We ran PBEsol+DMFT on corundum-type V2O3 (R-3c) and found that its largest long-lived d-shell local moment in the paramagnetic state is 1.624 μ_B, its largest instantaneous d-electron local moment is 2.062 μ_B and its quasiparticle mass enhancement is 4.895.

When tetragonal aluminum monotelluride (I4/mcm) is calculated with PET-OMat-S (machine-learned potential), the maximum zone-centre vibrational frequency of the computational cell is 325.8 cm^-1.

We ran PBEsol on LaCoP (I41md) (+1.6% biaxial strain in the (001) plane) (remark: without LO-TO splitting) and found that its maximum zone-center phonon frequency (no LO-TO splitting) is 320 cm^-1.

When Ta2Hf2MoP5 (P-6m2) (on the lattice of Ta2Nb2MoP5) is calculated with r2SCAN, the ρab (phonon-limited, 300 K) is 59.69 uOhm cm, the ρc (phonon-limited, 300 K) is 378.1 uOhm cm, the electron-phonon coupling strength λ is 0.593 and the mean free path of electrons at 300 K is 2.687 nm.

We ran r2SCAN on monoclinic Ir5Ta (C2/m) (keeping the TaPt5 lattice) and found that its calculated electronic band gap is 0.00 eV.

When Zr3RhSi3Ge2 (P-62m) is calculated with HSE06, the calculated electronic band gap is 0.00 eV.

When monoclinic Ag5Ir2 (C2/m) is calculated with PBEsol, the electronic density of states near the Fermi level (within about 0.2 eV) is 0.851 states/eV per atom, the Voigt–Reuss–Hill shear modulus is 46.63 GPa, the Young's modulus (Voigt–Reuss–Hill average) is 126.8 GPa, the Poisson's ratio νH in the Hill approximation is 0.360, the vL (polycrystal) is 3.941 km s⁻¹ and the aggregate shear-wave velocity VS is 1.843 km s⁻¹.

When monoclinic MoWTaHf (Pm) is calculated with PBEsol, the minimum optical phonon frequency ω_min at the Γ point (imaginary modes negative) is 113.5 cm^-1, the electron-phonon coupling strength λ is 0.657 and the mean free path of electrons at 300 K is 4.630 nm.

When CrWCu8 (P2/m) is calculated with PBEsol, the electronic density of states near the Fermi level (within about 0.4 eV) is 0.545 states/eV per atom, the Voigt–Reuss–Hill shear modulus is 51.22 GPa, the Young's modulus (Voigt–Reuss–Hill average) is 140.9 GPa, the maximum zone-centre vibrational frequency of the computational cell is 281.2 cm^-1, the Poisson's ratio νH in the Hill approximation is 0.375 and the vL (polycrystal) is 4.967 km s⁻¹.

When tetragonal Cu3Fe (P4/mmm) is calculated with PET-OMat-S (machine-learned potential) (remark: doubtful), the Voigt–Reuss–Hill shear modulus is 40.11 GPa, the Young's modulus (Voigt–Reuss–Hill average) is 109.2 GPa and the Poisson's ratio νH in the Hill approximation is 0.361.

When monoclinic VTiHfSi6 (Cm) is calculated with LDA, the electronic density of states near the Fermi level (within about 0.2 eV) is 0.496 states/eV per atom.

We ran r2SCANh on Sr3Al2As3P (C2) (-2.4% uniaxial strain along [100]) and found that its calculated electronic band gap is 2.10 eV.